| crystal | system | method | remark | calculated HOMO–LUMO gap of the thin slab before the step, including surface states [eV] | E_HOMO (slab, before reaction, vs. vacuum) [eV] | LUMO level of the slab before the etch step (E_vac = 0) [eV] | calculated thin-slab bandgap (transition state, surface states included) [eV] | calculated bandgap of the thin slab with surface states in the adsorbed-product configuration [eV] |
|---|---|---|---|---|---|---|---|---|
| H-covered Si(110) with one adatom bound to each topmost Si | etch step (*Si)(*SiH)2SiH + HF(g) → (*SiH)2SiHF + *SiH (HF breaking the Si-Si back bond), computational cell spanning 1.25 nm² in the surface plane | HSE06-D3(BJ)//r2SCAN+rVV10 | its k-points omit Γ, so the gap may be too wide | 2.51 | -5.54 | -3.03 | 2.39 | 2.54 |